oxygen vacancy (V_O) close to the interface of indium-terminated InP(001) with HfO2, 2.1 Å into the amorphous HfO2 from interface 1, the upper cation-terminated (001) face of InP against HfO2, at a site bonded to 3 Hf
functional: HSE06
remark: one site in one model; shallow levels aren't counted; includes a wider rearrangement of the stack; a lower structure may be missing
stable charge across the gap of InP: 2 e